compound	symmetry	case	expt.	theory	calculated band gap [eV]
tetragonal YC2	-	+2% [110] uniaxial strain	unstrained YC2 (CaC2 type (C11a), body-centred tetragonal, I4/mmm): band gap = 0 eV (a metal, no gap)	HISS	0.00
ZnTi4C2S	P-6m2, no. 187	with the lattice vectors of V4ZnC2S	-	HSE06	0.00
HfNa2Rb2S4	C222, no. 21	-	-	HISS+SOC	4.14
SrCa3Sn2O8	Pm	-	-	r²SCAN	3.40
Ag2ZnCd	I-4m2	-	-	HSE03	0.00
CoZr2Si2	C2/m, no. 12	-	-	r2SCAN+SOC	0.00
ordered Mo0.5W1.5IrCu	C222, no. 21	-	-	HSE06	0.00
Zn7S4TeSe2	Cm	-	-	rev-vdW-DF2	0.81